Compound & Space group & Theory & Remark & Energy relative to the composition-weighted average of Pd$_{2}$CuSn and Ni$_{2}$CuSn in their Pmmm forms [meV atom⁻¹] \\
\hline
orthorhombic Sn$_{4}$Cu$_{4}$PdNi$_{7}$ & #47 & optB86b-vdW & doubtful: it includes the strain energy of another functional's geometry & 11.40 \\